Q: What does PBE+D3(BJ) give for ordered Cd0.5Zn0.5ClBr [Cm] (+2% biaxial strain in the (100) plane)?
A: The volume per atom is 25.8 A^3/atom.

Task: estimate the PET-OMAD-S (machine-learned potential) result for LuInGaAlO6 [Cm] (+1.2% uniaxial strain along [010]).
Answer: energy relative to the unstrained structure 0.740 meV per atom and σ_uniaxial (tensile > 0) 1.706 GPa